When F substituting for S (next to 2 Hf and 1 Zr) in a sheet of HfZrS2Se2 (1 in 12) is calculated with HSE (remark: doubtful: it includes the strain energy of another functional's geometry), the substitution energy is -1.64 eV.
When the monoclinic C5HfNb2Ta2(010) surface in C2/m (9.0-Å-thick slab) is calculated with MACE-MPA-0 (machine-learned potential), the surface energy is 1.81 J/m2.